DFT results

[ωB97M-V//ωB97X-D3(BJ)] the gas-phase ion-pair formation e⁻ + CoCl(CO)2 → CoCl(CO)⁻ + CO⁺ + e⁻ (remark: not checked against measurements; unsure, as CCSD(T) disagrees; spin-contaminated): thermochemical reaction threshold ΔE(0 K) = 13.41 eV
[DFT (PBEsol)] otherwise H-passivated Si(001)-(2×1) surface, band of the antisymmetric deformation of SiH3 bonded to Si (2 modes per cell) at the reacting site after the step Si2H6(g) → Si2H5* + H* (at the two atoms of one dimer (bare Si and bare Ge)), supercell cross-section 2.4 nm² (remark: not checked against measurements; the product may have lower forms): infrared intensity per cell for polarization perpendicular to the surface = 33 km/mol
[r2SCAN on r2SCAN+rVV10 geometries] bare (111)-oriented platinum surface: work function Φ = 5.79 eV
[r2SCAN+rVV10] HfCp2Cl2 adsorbed on bare θ-TaN(0001), ending in Ta, coverage 1.12 per nm², reacted: split into HfC10H10Cl (on Ta) and Cl (on Ta), 1 Hf-Cl bond opened (remark: this method missed its lab check; the surface is metastable, as it has a lower form; other products may be lower): adsorption energy with surface reaction, referenced to the gas-phase molecule (exothermic negative) = -4.79 eV
[ωB97M-V/SMD//B3LYP-D4] second transition state in the aqueous oxidation of the Si-Si bond of SiH(SiH3)F-SiH3 (a cluster model of silicon) by peracetic acid, 3 further explicit waters, etchant at 1 mol/L, multistep oxidation; at this point: Si-O forms, Si-Si breaks, O-O breaks and 2 H transfers: bond order (Wiberg) of the Si–Si linkage to the departing fragment = 0.72, IAO atomic charge at the Si centre = 0.88 e, leaving-silicon IAO charge = 0.37 e
[r2SCAN+rVV10] hydroxylated wurtzite ZnO(10-10) with 3.0 terminal OH, 3.0 bridging OH and 3.0 H2O per nm², with SF6 adsorbed, coverage 0.75 × 10¹⁴ cm⁻², molecular state: deformation energy of the substrate = 0.00 eV, distortion energy of the adsorbate, E_dist,ads = 0.00 eV, interaction term of the adsorption energy, with adsorbate and surface in their deformed geometries = -0.34 eV, nonlocal vdW term of the adsorption energy = -0.24 eV
[r2SCAN + Landauer transport] Al at the Σ19 (116)[1-10] symmetric tilt grain boundary in bcc Mo, substituting for Mo, 1.63 solute atoms per nm² (remark: this method missed its lab check on pure metals' clean boundaries; may not be converged): excess specific resistance relative to the clean boundary = 0.065 fΩ m², AR = 0.916 fΩ m², mean electron reflectance = 53.1 %, Landauer conductance divided by cross-sectional area = 0.5791 ×10¹⁵ S/m²
[transition-state theory on r2SCAN+rVV10] amorphous HfO2 surface bearing 6.7 OH groups per nm², MoO2Cl2 adsorbed on a full inhibitor layer of butylphosphonic acid (bound by BuPO3H2 + OH* → PC4H10O3* + H2O; 3.3 per nm²), less one molecule per cell,, supercell area 1.19 nm², p_gas = 10 Pa (remark: not checked against measurements; one patch of a glass that a learned potential made; with estimated vibrations): lg θeq for molecular adsorption at 400 °C, with no reactions considered = -6.2
[scalar-relativistic r2SCAN] pair of neutral K and As atoms in vacuum, lowest state found, V(r)/(Z_1Z_2e²/4πε_0r) (remark: not checked against measurements): Coulomb screening function at an internuclear distance of 1.1 Å = 0.00903, Coulomb screening function at an internuclear distance of 1.2 Å = 0.00650, Coulomb screening function at an internuclear distance of 1.3 Å = 0.00466, Coulomb screening function at an internuclear distance of 1.4 Å = 0.00335, Coulomb screening function at an internuclear distance of 1.5 Å = 0.00242, Coulomb screening function at an internuclear distance of 1.6 Å = 0.00176
[r2SCAN ΔSCF on r2SCAN+rVV10 geometries] bare, unpassivated (110) NiAl, P atom (bonded to 3 H, and to Ni of the surface) of intact adsorbed PH3, surface coverage 1.08 nm⁻² (remark: not checked against measurements): P 2p3/2 binding energy shift relative to P bonded to 3 H in gas-phase PH3, with the work function of the adsorbate-free surface added = -1.28 eV, initial-state component of the P 2p3/2 XPS chemical shift with respect to P coordinated by 3 H in gaseous PH3, after addition of the adsorbate-free substrate's work function = 2.02 eV, screening contribution to the P 2p3/2 binding energy shift with respect to P bound to 3 H in gaseous PH3, with the work function of the adsorbate-free surface added = -3.30 eV
[DFT (PBEsol)] O segregated to the coincidence interface between W(001) and TiN(001), 1 solute per 0.80 nm², 8:9 surface unit cell match, twist angle 45°, TiN strain -0.2% and -0.2% (remark: the same calculation in r2SCAN missed its lab check; an idealized interface, with no sites tried inside the TiN): change in Griffith work of interfacial separation per solute atom (Rice-Wang, negative if embrittling), solute on the tungsten fracture surface = -1.40 eV
[rev-vdW-DF2] SiF adsorbed on the Ru(0001) surface: Bader charge on the adsorbate (net) = 0.40 e, change in work function due to adsorption of one adsorbate per 1.02 nm² = 0.23 eV, top harmonic vibrational frequency of the adsorbed species = 873 cm-1
[DD-PBE0 on HSE06 geometries] low quartz (silica), arsenic-for-silicon substitution paired with a carbon-for-oxygen substitution, charge 0, spin 1/2, about C1 symmetry, nucleus: As with 2 O at 1.79 to 1.80 Å and 1 C at 1.89 Å, part of the defect, 1.89 Å from the atom with the most spin (remark: the isotropic part lacks core polarization): isotropic hyperfine coupling to arsenic-75 = -7.52 MHz, axial hyperfine interaction parameter b for ⁷⁵As (where A∥ = a + 2b) = -17.8 MHz
[rev-vdW-DF2] solid Cu(C13H17N2)2 (C13H17N2 has SMILES CCN=C(C)C=C([N-]C)c1ccccc1), molecular crystal, space group P-1, 2 formula units per primitive cell: average Cu-N bond distance = 1.955 Å, closest intermolecular C···H contact = 2.61 Å, shortest intermolecular d(H···H) = 2.16 Å, closest intermolecular N···H contact = 2.74 Å, closest intermolecular Cu···C contact = 4.21 Å
[r2SCAN meta-GGA] a-InGaZnO (In:Ga:Zn = 2:3:1), O atom (bonded to 1 In and 2 Ga; 2.77 Å from the defect) at interstitial H (charge -1; as H on metal; nearest metals Ga at 1.6 Å, In at 2.2 Å, Ga at 3.0 Å, Zn at 3.0 Å and Ga at 3.3 Å) (remark: such values missed their lab check; a learned potential made the glass; usually not the lowest form at this charge; includes a lasting rearrangement of the glass): ¹⁷O quadrupolar coupling constant C_Q = 4.77 MHz, ηQ = 0.35
[r2SCAN+rVV10] α-Al2O3(0001) (hydroxylated, bridging OH: 15.3 nm⁻²), band of the rock of CH3 bonded to C (the higher in wavenumber of 2 such; 3 modes per cell) at the reacting site after the step O-H* + Hf(MeCp)2Me(OMe) → O-Hf(MeCp)2(OMe)* + CH4, supercell cross-section 1.4 nm² (remark: not checked against measurements; the product may have lower forms): infrared intensity per cell for polarization perpendicular to the surface = 18 km/mol